First-principles data

With ωB97M-V//ωB97X-D3(BJ), we obtain for the gas-phase silylation IrH(CO)4 + Si2H6 → Ir(SiH3)(CO)4 + SiH4 (remark: not checked against measurements) an enthalpic barrier at 298 K from infinitely separated reactants along the singlet reaction path of 238.7 kJ mol⁻¹. Calculations on a surface Hf atom (bonded to 4 F and 4 O; 2.2 Å below the adsorbate-free surface's top heavy atom) beside intact adsorbed acetic acid on fluorinated monoclinic HfO2(-111) surface (18.3 F/nm²) (coverage = 0.76/nm2) with PBEsol ΔSCF on r²SCAN+rVV10 geometries (remark: its lab check passed, but had no case like this; the surface is metastable, as it has a lower form; a bond of the surface opens; less sure for a transition metal in a compound) yield a ΔBE(Hf 4f7/2) vs. the substrate peak of 0.87 eV. With LAK on r²SCAN geometries, we obtain for an In atom (neighbours O at 2.07, 2.15, 2.21, 2.23, 2.23 and 2.25 Å; nearest metal Zn at 3.02 Å; 4.19 Å from the defect) at interstitial H (charge 0; as H on metal; nearest metals Zn at 1.7 Å, Zn at 2.8 Å, Ga at 2.9 Å, In at 3.2 Å and In at 3.3 Å) in amorphous In-Ga-Zn oxide (In:Ga:Zn = 2:1:2) (remark: a learned potential made the glass; the structure isn't a minimum in HSE06; this form is never the stable one in HSE06) a s-projected atomic spin population (PAW sphere) of -0.001 electrons, an atomic p spin population (PAW sphere) of 0.001 electrons and a spin-up minus spin-down d occupation in the atom's PAW sphere of 0.001 electrons. Calculations on thermal ALD of Ir on Ir(111) from IrCl3, then SiH(CH3)3 (doses: 10 Pa for 2 s then 100 Pa for 10 s, with 5 s purges) with a mean-field microkinetic model on rev-vdW-DF2 (worse than guessing on published processes) (remark: this model missed its lab check; no growth of Ir, with solid C favoured; that may be false, as this functional puts deposition too far uphill; growth may be false, as a reactant would probably just condense) yield a net Ir growth per cycle at 100 °C of 0.00 atoms/nm², a net Ir growth per cycle at 200 °C of 0.00 atoms/nm² and a net Ir growth per cycle at 300 °C of 0.00 atoms/nm². Calculations on a surface Ni atom (bonded to 6 Al and 3 Ni, and to Cl of the adsorbate; 0.2 Å below the adsorbate-free surface's top heavy atom) beside reacted SOCl2 (split into OS (on Al and Ni) and 2 × Cl (on Al and Ni)) on bare NiAl(110) (coverage 1.08 per nm²) with r²SCAN on r²SCAN+rVV10 geometries (remark: other products may be lower) yield a Ni Bader charge (ground state) of -1.47 e and a Bader atomic charge q(Ni) in the core-hole final state, hole charge counted of -0.70 e. With PBE0-D3(BJ), we obtain for the gas-phase reaction ZnMeF → ZnF + Me (remark: the same calculation in ωB97M-V missed its lab check) a bond dissociation energy at 298 K (as an enthalpy) of 309.7 kJ mol⁻¹ and a molar reaction entropy Δ_rS_m at 298 K and 1 bar of 150 J/(mol K). Calculations on hydrogen at an interstitial site next to chlorine replacing oxygen (H_i–Cl_O) in monoclinic zirconia (most favourable atomic arrangement for each defect charge) with r2SCAN meta-GGA (remark: not checked against measurements) yield a P_min (q = +2, E_F at VBM), lowest principal value of the elastic dipole tensor P_ij (P > 0 for expansion) of -0.7 eV, an intermediate principal value of the elastic dipole tensor (positive = expansive) for charge state +2, Fermi level at the VBM of 6.0 eV and a highest principal component of the elastic dipole tensor, P_max (charge state +2, Fermi level at the valence band maximum, positive for expansion of the host) of 21.3 eV. Calculations on an ordered monolayer of the phosphonic acid C11H25O3P (R-PO(OH)2 → RPO3H* + ½ H2, R = undecyl) on bare TiN(100) (4.48 molecules per nm², 2 per cell) with rev-vdW-DF2 yield a number of gauche defects in the tails of 0 per cell, a mean count of surface attachment bonds of 2 per molecule and a mean bonding distance between oxygen in the molecule and titanium in the surface of 2.07 Å. Calculations on the gas-phase dissociative ionization e⁻ + n-C6H14 → CH3CHCH2CH2CH2CH3⁺ + H + 2 e⁻ (parent molecule: hexane) with r²SCAN-D4//ωB97X-D3(BJ) yield a 0 K thermochemical threshold energy of 10.96 eV. Calculations on [VOCl2(H2O)3]⁺ dissolved in water (S = 0 state in an octahedral environment) with ωB97M-V/SMD//B3LYP-D4 with 12 explicit outer waters yield a summed IAO partial charge of the outer waters of 0.57 e. Calculations on MoCpN adsorbed on Mo(111) with RPBE//rev-vdW-DF2 (remark: the same calculation in rev-vdW-DF2 missed its lab check) yield a reaction energy to form it from solid molybdenum and gaseous CH4, NH3 and H2 of 4.76 eV. With LAK on r²SCAN geometries, we obtain for an O atom (neighbours Zn at 1.96 Å (which has 4 O), Zn at 1.98 Å (4 O), In at 2.19 Å (6 O), In at 2.22 Å (4 O); 2.51 Å from the defect) at an O vacancy (charge 0; the missing O was bonded to 2 In and 1 Zn; nearest metals In at 1.6 Å, In at 1.7 Å, Zn at 2.2 Å, Ga at 3.2 Å and Zn at 3.3 Å) in amorphous InGaZnO4 of low density (5.24 g/cm³) (remark: such values missed their lab check; a learned potential made the glass) a nuclear quadrupole coupling constant C_Q of ¹⁷O of -1.92 MHz and an electric-field-gradient (EFG) asymmetry η of 0.71.